Computed values

Within r2SCAN ΔSCF on r2SCAN+rVV10 geometries, a surface Ga atom (bonded to 3 O, and to W of the adsorbate; 1.8 Å below the adsorbate-free surface's top heavy atom) beside intact adsorbed W(CO)6 on clean amorphous InGaZnO4 surface (coverage = 0.86/nm2) (remark: its lab check passed, but had no case like this; one small patch, and a learned potential made the glass; its calibration, in a metal, may not carry over; a bond of the surface opens) is found to have an EB(Ga 2p3/2) (adsorbate-free surface E_vac = 0, calibrated to one experimental line) of 1123.01 eV.